Computed values

an O vacancy near the interface of amorphous SiO2 on amorphous InGaZnO4, 3.3 Å into the amorphous InGaZnO4 from interface 1, at a site bonded to 1 Ga + 1 In + 2 Zn | TASK (remark: one site in one model; the glass itself may hold the carrier; includes a wider rearrangement of the stack; not converged with the cell's size; a lower structure may be missing; the same calculation in HSE06 missed its lab check) | transition level above valence band of amorphous InGaZnO4 (+2/0) 2.14 eV
an O vacancy with added S near the interface of amorphous Al2O3 on amorphous InGaZnO4, 0.2 Å into the amorphous InGaZnO4 from interface 1 | TASK (remark: one site in one model; a metastable level in HSE06; the glass itself may hold the carrier; the same calculation in HSE06 missed its lab check) | transition level above valence band of amorphous InGaZnO4 (+3/+2) 0.31 eV | transition level above valence band of amorphous InGaZnO4 (+2/+1) 1.89 eV | transition level above valence band of amorphous InGaZnO4 (+1/0) 0.79 eV